Crystal; Method; Minimum optical phonon frequency ω_min at the Γ point (imaginary modes negative) [1/cm]
L12 TiNi3; EAM (force field); 172.7